DFT results

| compound | system | theory | remark | quadrupole coupling C_Q of ⁷¹Ga [MHz] | field-gradient asymmetry η |
|---|---|---|---|---|---|
| amorphous InGaZnO4 of low density (5.53 g/cm³) | Ga atom (neighbours O at 1.77, 1.77 and 1.80 Å; nearest metal In at 3.17 Å; 2.23 Å from the defect) at an O vacancy (charge +2; the missing O was bonded to 2 In, 1 Ga and 1 Zn; nearest metals Ga at 2.2 Å, In at 2.3 Å, In at 2.6 Å, Zn at 3.7 Å and Zn at 3.7 Å) | LAK on r2SCAN geometries | such values missed their lab check; a learned potential made the glass; includes a lasting rearrangement of the glass | 64.5 | 0.10 |